K₄ZnAsP (space group R3m)
functional: r²SCAN
electron effective mass: 0.28 m₀

AgCuZnGeTe₄ (space group I4̄), +2% biaxial strain in the (001) plane
functional: r²SCAN
volume: 29 Å³ per atom

V7Ru (space group I4/mmm)
functional: MVS
density of states N(E) averaged over approximately EF ± 0.2 eV: 1.062 states/eV per atom

TaV₃Pd₄ (space group Fmm2)
functional: r²SCAN
volume: 15 Å³ per atom

MoWSi4 (space group P4/nmm), +2% biaxial strain in the (001) plane, other dimensions held
functional: HSE06
density of states N(E) averaged over approximately EF ± 0.4 eV: 0.055 states/eV per atom

Ru₃Ni₂Cu (space group P4mm)
functional: LAK
density of states N(E) averaged over approximately EF ± 0.2 eV: 1.167 states/eV per atom

Ti₂WB₂ (space group P4/mbm)
functional: WC
remark: doubtful: it includes the strain energy of another functional's geometry
formation energy: -0.7 eV per atom

Hf₄N₃ (space group C2/m), -3% biaxial strain in the (001) plane
functional: PBEsol
volume: 13 Å³ per atom